Computed values

DFT-PBE run on Pd2GeSi in Pm finished: cell volume per atom = 15.3 Å3/atom
r²SCAN+D3(BJ) run on In2TeSe in R3m, No. 160 finished: cell volume per atom = 32.6 Å3/atom
rigid-ion Morse (force field) run on NiZnO2 in P1, No. 1 (remark: doubtful: it relaxed to a cell whose proportions differ from the given one's by over 8%) finished: cell volume per atom = 10.9 Å3/atom
PBE+U run on Li2MnF4 in P4322, No. 95 finished: cell volume per atom = 11.4 Å3/atom
SevenNet-l3i5 (machine-learned potential) run on Pb2Hf2N3F3 in Pmmm, No. 47 finished: cell volume per atom = 14.9 Å3/atom
DFT-PBEsol run on HfTi3O8 in C222, No. 21, (010) in-plane biaxial strain of +1.5% finished: cell volume per atom = 12.1 Å3/atom
DFT-PBEsol run on Ta2NbSi6 in C222, No. 21, (001) in-plane biaxial strain of +1% finished: cell volume per atom = 14.6 Å3/atom
DFT-PBE run on GaIn2Sb3 in P3m1, No. 156 finished: cell volume per atom = 34.0 Å3/atom